Simulation summary

Crystal	Symmetry	Functional	Formation energy [eV/atom]
AgZn7	Fm-3m	r2SCAN	0.03